First-principles data

With r²SCAN+rVV10 with HSE06 band edges, we obtain for an AuZn (100) contact on TlAlF₄ (001) (remark: this method failed a lab check: a barrier's change between two metals on one substrate) an n-type Schottky barrier height of 2.63 eV and a p-type Schottky barrier height of 2.64 eV.

With r²SCAN+rVV10 with HSE06 band edges, we obtain for a TaB₂ (101̄1) contact on SrCuAs (101̄0), fit 3 (remark: this method failed a lab check: a barrier's change between two metals on one substrate) an n-type Schottky barrier height of 0.649 eV and a p-type Schottky barrier height of -0.124 eV.

Calculations on monolayer MoSi₂N₄ in contact with Rh (100) with r²SCAN+rVV10 with HSE06 band edges (remark: this method failed a lab check: a barrier's change between two contacts, against spectra) yield an n-type Schottky barrier height of 0.432 eV and a p-type Schottky barrier height of 1.94 eV.

With r²SCAN+rVV10, we obtain for a hexagonal BN (0001)/CuGaSe₂ (101) stack, fit 2 a work of separation per unit area of 0.234 J/m², a minimum distance across the interface d_min of 3.12 angstrom and an interfacial dipole energy of -0.210 eV.

Calculations on the In₀.₃₁₂₅Al₀.₃₁₂₅Ga₀.₃₇₅As₀.₂₅P₀.₇₅–Ga₀.₉₃₇₅Al₀.₀₆₂₅As heterointerface on Al₀.₂₅Ga₀.₇₅As(001) with HSE06+SOC yield a conduction band offset Ec(Al₀.₀₆₂₅Ga₀.₉₃₇₅As) − Ec(In₀.₃₁₂₅Al₀.₃₁₂₅Ga₀.₃₇₅As₀.₂₅P₀.₇₅) of -0.221 eV, a valence band offset Ev(In₀.₃₁₂₅Al₀.₃₁₂₅Ga₀.₃₇₅As₀.₂₅P₀.₇₅) − Ev(Al₀.₀₆₂₅Ga₀.₉₃₇₅As) of -0.427 eV, a calculated bandgap of In₀.₃₁₂₅Al₀.₃₁₂₅Ga₀.₃₇₅As₀.₂₅P₀.₇₅ of 2.02 eV and a calculated bandgap of Ga0.9375Al0.0625As of 1.37 eV.

Calculations on a Li (111) contact on Ca₂PI (0001) with r²SCAN+rVV10 with HSE06 band edges (remark: this method failed a lab check: a barrier's change between two metals on one substrate) yield an n-type Schottky barrier height of 0.613 eV and a p-type Schottky barrier height of 1.71 eV.

With r²SCAN+rVV10 with HSE06 band edges, we obtain for NaCl (100)/Si (100), fit 2 a valence band offset Ev(NaCl) − Ev(Si) of -3.65 eV and a conduction band offset Ec(NaCl) − Ec(Si) of 1.92 eV.

Calculations on a Zr₅Si₃ (0001) contact on trigonal Pr₂O₃ (0001) with r²SCAN+rVV10 with HSE06 band edges (remark: this method failed a lab check: a barrier's change between two metals on one substrate; 4f levels left out) yield an n-type Schottky barrier height of 1.68 eV and a p-type Schottky barrier height of 3.52 eV.

Calculations on a Na (110)/Ti₈Se₃ (001) stack with r²SCAN+rVV10 yield a work of separation per unit area of 0.997 J/m², a minimum distance across the interface d_min of 2.80 angstrom and a work function difference (Na minus Ti₈Se₃) of -0.810 eV.

Calculations on a BaNb₇O₉ (001)/cubic ZnS (110) stack with r²SCAN+rVV10 yield a minimum distance across the interface d_min of 2.74 angstrom and an interfacial dipole energy of -1.39 eV.

Calculations on C2/m In2Ge2O7(010) on I-42d CuInS2(101) with r²SCAN+rVV10 yield a work of separation per unit area of 1.16 J/m², a minimum distance across the interface d_min of 2.11 angstrom and an interfacial dipole energy of -0.578 eV.

Calculations on the Al₀.₁₂₅In₀.₈₇₅As–Ga₀.₉₃₇₅In₀.₀₆₂₅Sb heterointerface on InAs₀.₈₁₂₅Sb₀.₁₈₇₅(001) with HSE06+SOC yield a conduction band offset Ec(In₀.₀₆₂₅Ga₀.₉₃₇₅Sb) − Ec(In₀.₈₇₅Al₀.₁₂₅As) of 0.622 eV, a valence band offset Ev(In₀.₈₇₅Al₀.₁₂₅As) − Ev(In₀.₀₆₂₅Ga₀.₉₃₇₅Sb) of -0.552 eV, a calculated bandgap of Al0.125In0.875As of 0.342 eV and a calculated bandgap of Ga0.9375In0.0625Sb of 0.412 eV.

Calculations on a Ta₀.₆Al₀.₄O₂.₁ gate dielectric on GaN with r²SCAN with hybrid band edges (remark: a learned potential made the glass; this method failed a lab check: barrier for electrons) yield a conduction-edge offset (Ta₀.₆Al₀.₄O₂.₁ relative to GaN) of 1.79 eV.

Calculations on a VB₂ (101̄1)/InGaP₂ (100) [zincblende (110)] stack with r²SCAN+rVV10 (remark: this method failed a lab check: work of separation) yield a work of separation per unit area of 1.48 J/m².

With r²SCAN+rVV10, we obtain for Sr₂Cu₃O₅ (space group Cmmm, orthorhombic) a net spin moment of 0.00 μ_B/atom.

With r²SCAN+rVV10, we obtain for an Ag (110)/TlInSe₂ (100) stack, fit 4 a minimum distance across the interface d_min of 2.59 angstrom and an interfacial dipole energy of -0.438 eV.

Calculations on an AuZn (110)/YBO₃ (100) stack with r²SCAN+rVV10 (remark: this method failed a lab check: work of separation) yield a work of separation per unit area of 1.08 J/m².

Calculations on SrWO₄ (101)/KLuS₂ (0001), fit 2 with r²SCAN+rVV10 with HSE06 band edges yield a valence band offset Ev(SrWO₄) − Ev(KLuS₂) of -2.97 eV and a conduction band offset Ec(SrWO₄) − Ec(KLuS₂) of -0.301 eV.

With r²SCAN+rVV10, we obtain for an YPO₄ (100)/YVO₄ (100) stack a work of separation per unit area of 1.80 J/m², a minimum distance across the interface d_min of 2.24 angstrom and an interfacial dipole energy of 0.0546 eV.

With r²SCAN+rVV10 with HSE06 band edges, we obtain for BaH₂ (001)/hexagonal CdS (101̄0) a valence band offset Ev(BaH₂) − Ev(CdS) of 0.372 eV and a conduction band offset Ec(BaH₂) − Ec(CdS) of 2.06 eV.

With r²SCAN+rVV10, we obtain for Pd (001)/spinel-type MgAl₂O₄ (001) (remark: this method failed a lab check: a work of adhesion's change between two substrates) an interface separation energy of 1.04 J/m², a W_adh (upper limit 2 × metal surface energy) of 1.04 J/m² and a contact angle of 120 °.

Calculations on the Mg₀.₅Zn₀.₅S–GaP heterointerface on GaP(110) with HSE06+SOC (remark: this method failed a lab check: barrier for electrons) yield a conduction band offset Ec(GaP) − Ec(Zn₀.₅Mg₀.₅S) of -0.131 eV.

With r²SCAN+rVV10, we obtain for W (110)/B-type pentoxide-type Ta₂O₅ (111) an interface spacing of 1.43 angstrom.

With r²SCAN, we obtain for Nb/ZrO₂ (remark: a learned potential made the glass; this method failed a lab check: effective work function on HfO₂) an effective work function of the metal on the dielectric of 3.89 eV.

With a dielectric-dependent hybrid+SOC, we obtain for the PbTi₀.₅Zr₀.₅O₃–SrSnO₃ heterointerface on SrSnO₃(001) (remark: this method failed a lab check: barrier for electrons) a conduction band offset Ec(SrSnO₃) − Ec(PbZr₀.₅Ti₀.₅O₃) of -0.397 eV.

With r²SCAN, we obtain for Be₂Ge₂SbP₃ (space group C2, monoclinic) a volumetric mass density of 4.07 g/cm^3, an E_compound − E_competing phases of 57 meV per atom and an atomisation energy per atom of 3.71 eV/atom.

With r²SCAN+rVV10, we obtain for a Cu₂SnTe₃ (010)/Ba₂CaWO₆ (001) stack, fit 2 a minimum distance across the interface d_min of 1.93 angstrom and an interfacial dipole energy of 2.45 eV.

With r²SCAN+rVV10 with HSE06 band edges, we obtain for ZrGeTe₄ (010)/Li₃Sb (110) a valence band offset Ev(ZrGeTe₄) − Ev(Li₃Sb) of -0.268 eV and a conduction band offset Ec(ZrGeTe₄) − Ec(Li₃Sb) of -0.658 eV.

Calculations on the La₀.₅Y₀.₅Al₀.₇₅Sc₀.₂₅O₃–KTaO₃ heterointerface on SrTiO₃(001) with a dielectric-dependent hybrid+SOC yield a valence band offset Ev(La₀.₅Y₀.₅Al₀.₇₅Sc₀.₂₅O₃) − Ev(KTaO₃) of 0.0618 eV, a calculated bandgap of La₀.₅Y₀.₅Al₀.₇₅Sc₀.₂₅O₃ of 6.89 eV and a calculated bandgap of KTaO₃ of 3.85 eV.

Calculations on a MoO₃ (100)/t-ZrO₂ (101) stack, fit 3 with r²SCAN+rVV10 yield a work of separation per unit area of 0.251 J/m², a minimum distance across the interface d_min of 2.53 angstrom and an interfacial dipole energy of -0.323 eV.

Calculations on Cr (110)/scheelite-type SrMoO₄ (001) with r²SCAN+rVV10 with HSE06 band edges yield an n-type Schottky barrier height of 0.694 eV.

With r²SCAN+rVV10, we obtain for Fm-3m ScB12(111) on R-3c Ga2O3(0001) a minimum distance across the interface d_min of 1.49 angstrom and an interfacial dipole energy of 0.747 eV.